First-principles data

Task: estimate the GGA-PBEsol result for wurtzite MnS (at 2 GPa) (remark: not the ground state).
Answer: orbital moment of the most magnetic element 0.006 μB